Simulation summary

Q: What does HSE06 on r2SCAN geometries give for an O atom (bonded to 2 Ga and 1 Zn; 3.56 Å from the defect) at an O vacancy holding one H (charge +1; as H on metal; the missing O was bonded to 1 Ga and 3 Zn; nearest metals Zn at 1.9 Å, Zn at 1.9 Å, Ga at 2.4 Å, Zn at 3.0 Å and Ga at 3.4 Å) in amorphous mixed oxide of indium, gallium and zinc in the atomic proportions 1:3:2 (remark: such values missed their lab check; a learned potential made the glass)?
A: The ¹⁷O C_Q is -4.42 MHz.